Simulation summary

Task: estimate the rev-vdW-DF2 result for the reaction iPr-dad* → CH3CH(CH3)NCHCHNC(CH3)CH3* + H* on Ni/Si-terminated NiSi(010) (axes b < a < c) (iPr-dad: 1,4-diisopropyl-1,4-diazabutadiene) (remark: not checked against measurements).
Answer: reaction energy E_rxn, non-interacting separate adsorbates -0.18 eV

Task: estimate the DD-PBE0 on HSE06 geometries result for C on Ge's site next to S on Ge's site in diamond-cubic Ge (Fd-3m) (at the measured lattice, charge +1, spin 1/2, about C3v symmetry, nucleus: Ge with 4 Ge at 2.44 to 2.45 Å, 6.37 Å from the atom with the most spin, mean of 3 alike) (remark: the isotropic part lacks core polarization).
Answer: a_iso(⁷³Ge) -1.30 MHz and ⁷³Ge anisotropic hf coupling A_aniso (A∥ = A_iso + 2A_aniso) -0.52 MHz

Q: What does r2SCAN give for the 12 O atoms (those within 4 Å of the defect) at an O vacancy (charge +2; the missing O was bonded to 2 Ga and 2 Zn; nearest metals Ga at 1.8 Å, Ga at 2.0 Å, Zn at 2.1 Å, Zn at 2.6 Å and Zn at 3.4 Å) in amorphous GaZnO_x (Ga/Zn = 1/1) (remark: not checked against measurements; a learned potential made the glass; without the cell's charged background, about 0.2 eV higher per unit of positive charge)?
A: The average initial-state O 1s core-level binding energy shift relative to the same atoms in the defect-free structure is 0.34 eV.

Q: What does r²SCAN+rVV10 give for Pca2₁ ZrO2:N (3.12% anion-site substitution, 1.56% of O sites vacant for charge compensation) ((001) orientation, -2% equibiaxial strain, Zr32O61N2 simulation cell, homogeneous P reversal via polar/spacer layer role exchange)?
A: The mean displacement of the anion sublattice relative to the cation sublattice is 0.576 angstrom and the path-averaged dynamical charge of the anion is -2.08 e.

Q: What does HSE06-D3(BJ)//r²SCAN+rVV10 give for the reaction Ga* + F* + Hdmae(g) → Ga(dmae)* + HF(g) (dmae = 2-dimethylaminoethoxide) at a top Ga atom (originally bonded to 5 F) on fivefold site of GaF3(01-12) (2.01 nm^2 surface supercell) (remark: not checked against measurements)?
A: The reaction energy of the ligand's uptake is -1.38 eV.

Q: What does r²SCAN+rVV10//rev-vdW-DF2 give for solid Mg(tmeda)(hfac)2 (crystalline molecular solid, C2/c symmetry, primitive-cell Z = 2) (remark: the same calculation in rev-vdW-DF2 missed its lab check on differences between like compounds; melting and decomposition are ignored)?
A: The base-10 logarithm of the vapor pressure in Pa at 25 °C is -4.9, the base-10 logarithm of the vapor pressure in Pa at 50 °C is -3.1, the base-10 logarithm of the vapor pressure in Pa at 100 °C is -0.2, the base-10 logarithm of the vapor pressure in Pa at 150 °C is 2.0 and the T_subl at p_sat = 1 Torr is 426 K.

Q: What does HSE06 give for C_{Si}–C_{Si} in β-silicon nitride (minimum-energy configuration at every charge state) (remark: the pair may not be bound; not checked against measurements)?
A: The ΔEf (q = 0) at a hydrostatic volume change ΔV/V0 = -1.5% is -252 meV, the ΔEf (q = 0) at a hydrostatic volume change ΔV/V0 = +1.5% is 223 meV, the formation enthalpy change of the defect in charge state 0 with -2% equibiaxial strain in the (001) plane is -466 meV, the formation enthalpy change of the defect in charge state 0 with +2% equibiaxial strain in the (001) plane is 277 meV, the formation energy at -1% strain under [100] uniaxial stress relative to the unstrained crystal, charge state 0, energetically most favourable orientation is -122 meV and the formation energy at +1% strain under [100] uniaxial stress relative to the unstrained crystal, charge state 0, energetically most favourable orientation is 6 meV.

Q: What does RPBE//rev-vdW-DF2 give for O3 on the Ir(211) surface at a hexafluoroacetylacetonate precoverage of 1.6 nm⁻² (1.82 nm² cell, hfac: hexafluoroacetylacetonate) (remark: the same calculation in rev-vdW-DF2 missed its lab check on clean surfaces; an adsorbed state may be short-lived; only a state on top of the layer, and a chemisorbed one may have been missed; it may split as it lands)?
A: The adsorption energy E_ads (negative = bound) is 0.09 eV.

Task: estimate the harmonic transition-state theory on r²SCAN+rVV10//rev-vdW-DF2 result for O2* → 2 O* on Ru(10-15) with 1.2 nm⁻² of preadsorbed 2,4-dimethylpentadienyl (1.69 nm² cell, dmpd: 2,4-dimethylpentadienyl) (remark: the same calculation in rev-vdW-DF2 missed its lab check on clean surfaces' barriers).
Answer: lg(k_rev/s⁻¹) at 300 °C, site-normalised, unit coverages -20.3

Q: What does HISS give for a near-interface interstitial O atom in the Al2O3-on-Al0.25Ga0.75N(0001) stack (0.9 Å into the amorphous Al2O3 from interface 1, the Ga face, (0001), of Al0.25Ga0.75N against Al2O3, bonded to 3 Al at charge +1, bonded to 3 Al at charge -2) (remark: one site in one model; a metastable level in HSE06; the defect moves or rebonds away from this site; the same calculation in HSE06 missed its lab check)?
A: The (0/-1) charge transition level above the VBM of Al0.25Ga0.75N is 2.71 eV.

Q: What does r²SCAN+rVV10 give for the etch step *OH + *OH → *O + H2O(g) (H2O forming from OH and a neighbouring OH; once the site has reacted with 2 HBr) on clean (001)-oriented slab of monoclinic ZrO2 (1.07 nm^2 surface supercell) (remark: the initial surface may have a lower form; the surface is metastable, as it has a lower form)?
A: The zero-point contribution to ΔE_rxn to the separated products is -0.10 eV.

Q: What does r²SCAN+rVV10//rev-vdW-DF2 give for the amidinate species AlH2(Me-amd) adsorbed on a (111)-oriented nickel surface (Me-amd: N,N'-dimethylacetamidinate) (remark: the same calculation in rev-vdW-DF2 missed its lab check on binding energies; some starts fell apart, so it may be short-lived)?
A: The Gibbs adsorption energy within the harmonic approximation at 400 °C and 10 Pa is -0.28 eV.

Q: What does r²SCAN ΔSCF on r²SCAN+rVV10 geometries give for a Cl atom (bonded to W; Cl-W 2.29 Å) of intact adsorbed WOCl4 on bare α-Al2O3(0001) (coverage 0.73 per nm²) (remark: not checked against measurements; partly dissociated, with a bond stretched by over 18%; at best metastable, as a reacted form is lower; a bond of the surface opens; less sure, as electrons probably drifted into a level that the hole pulls down)?
A: The chemical shift ΔEb of the chlorine 2p3/2 binding energy relative to chlorine bonded to tungsten in WOCl4 vapour is -1.58 eV and the Cl 2p3/2 core-level shift minus its initial-state part, relative to Cl bonded to W in gas-phase WOCl4 is -1.08 eV.

Q: What does HSE06 give for Mg/Hf co-substituted wurtzite-type AlN with cation fractions x_Mg = 25% and x_Hf = 25% and the dopants successively filling adjacent cation planes normal to [0001] (fully relaxed Al24Mg12Hf12N48 supercell) (remark: the same calculation in r2SCAN+rVV10 missed its lab check)?
A: The ion-clamped dielectric constant perpendicular to c is 4.84 and the ε∞ (E ∥ c) is 4.90.

Task: estimate the PBEsol on HSE06 geometries result for V_{Ga}–Sc_{Ga} in wurtzite gallium nitride (P6_3mc) (charge 0, spin 3/2, about Cs symmetry, nucleus: Sc with 4 N at 1.99 to 2.11 Å, part of the defect, 4.63 Å from the atom with the most spin) (remark: not checked against measurements; the sign means little, as η is near 1).
Answer: scandium-45 quadrupole coupling constant (QCC) 12.2 MHz

Task: estimate the rev-vdW-DF2 result for an ordered monolayer of the thiol C2H6S (R-SH → RS* + ½ H2, R = ethyl) on unmodified aluminum (111) (coverage 4.84 molecules nm⁻², 1 per surface cell) (remark: this kind of calculation missed its lab check; such changes were mostly too negative; a thicker slab binds a little more weakly).
Answer: work function difference (coated minus uncoated) -0.94 eV